Calculated properties

Q: What does r2SCAN meta-GGA give for cubic AlK2O6Ta [Fm-3m]?
A: The unit cell dimension a is 7.810 angstrom, the crystal density is 5.328 g/cc, the average nearest-neighbor distance ⟨dNN⟩ is 2.092 angstrom, the shortest K nearest-neighbour distance is 2.761 angstrom and the first-shell K bond distance (max.) is 2.761 angstrom.